Computed values

Pd2InSb (P-6m2, no. 187), Sn on the In site, 1 in 8 | HSE06 | density of states within about 0.4 eV of the Fermi level 0.406 states/eV per atom
Li5NbO5 (C2/c, no. 15) | PBEsol | calculated widest gap near the Fermi level 3.953 eV | calculated gap between filled and empty levels 3.953 eV
Ir4Pt4Cu3Ni3 (P1, no. 1) | r2SCAN | density of states within about 0.4 eV of the Fermi level 1.175 states/eV per atom | energy of mixing from Ir2Pt2Cu3 and Ir2Pt2Ni3 in the C2/m structure 26.02 meV/atom
ScBi3O6 (P2_1/c, no. 14), neutral vacant Sc site, 40-atom cell | r2SCAN+rVV10 | net spin moment of the cell 1 μB | largest spin moment on one atom 0.195 μB
NiAl2 (I4/mmm) | LDA | density of states within about 0.2 eV of the Fermi level 0.394 states/eV per atom
Sr2ScRuO6 (R-3), N substituting for O, 1 in 18 | r2SCAN+rVV10 (remark: not the ground state; doubtful: it includes the strain energy of another functional's geometry) | substitution energy 4.2 eV
CsHIF7 (P-1, no. 2), Tl on the Cs site, 1 in 4 | r2SCAN+SOC (remark: doubtful: it includes the strain energy of another functional's geometry) | substitution energy 2.8 eV
Hf6CN (P-31c, no. 163) | LDA (remark: doubtful: it includes the strain energy of another functional's geometry) | formation energy -0.8 eV per atom
Nb2WMo2S10 (Cm, no. 8), nanosheet, 2 layers | OFR2 | work function 5.8 eV
α-PbO2 (Pbcn) | HSE06 | calculated widest gap near the Fermi level 0.203 eV | calculated gap between filled and empty levels 0.203 eV [lab value: PbO2 (β, P42/mnm): optical gap 1.7 eV]
La3Li3Sb4 (I-43d) | HSE06 | calculated band gap 0.7 eV
SrBi2HfO6 (R3, no. 146) | DD-RSH-CAM | calculated widest gap near the Fermi level 4.781 eV | calculated gap between filled and empty levels 4.781 eV
Co2GaGe (Fm-3m, no. 225) | HSE06 (remark: doubtful: it includes the strain energy of another functional's geometry) | formation energy -0.1 eV per atom
ScFe4As2 (P4_2/mnm, no. 136), (100) face, 6.9 Å film | PBEsol | density of states within about 0.2 eV of the Fermi level 0.855 states/eV per atom | spin polarisation near the Fermi level 3.30 % | largest spin moment on one atom 2.398 μB
TaNb2N3 (Imm2), V substituting for Nb (site 2 of 2), 1 in 8 | r2SCAN | substitution energy 0.3 eV
CoMnVS4 (Cm) | r2SCAN (remark: doubtful) | energy of mixing from CoV2S4 and CoMn2S4 in the C2/m structure -15.89 meV/atom | Poisson's ratio (Hill average) 0.249 | longitudinal speed of sound in a polycrystal 5.023 km/s | transverse speed of sound in a polycrystal 2.904 km/s | elastic Debye temperature 383.0 K